Within r2SCAN+rVV10, Bi4TeS5 (P21/m) is found to have a volume of 27 Å³/atom.